Simulation summary

ordered AlSb0.5P0.5 (I-42d); r²SCAN; shear modulus G 41 GPa; E 103 GPa